Within the study of a defect (r2SCAN, against HSE06's band edges), Ni on Al's site in Ag2Al2Se3S in C2 is found to have a defect formation energy at mid-gap under the most favorable growth conditions of 0.72 eV and a defect formation energy E_f (most stable site, EF at mid-gap, growth conditions favoring the defect) of 0.72 eV.
Within r2SCAN+U, cubic Ba₂ZnMoO₆ in Fm3̄m, No. 225 is found to have a ΔHf of -2.57 eV atom⁻¹.
The (111) surface of Fe2CoB2 in Cmmm (slab: large) was studied in r2SCAN meta-GGA, where its fluorine adsorption energy calculated with the r²SCAN functional equals -0.665 eV.
cubic perovskite CsHgF₃ was studied in r2SCAN+rVV10, where its calculated Eg equals 1.17 eV.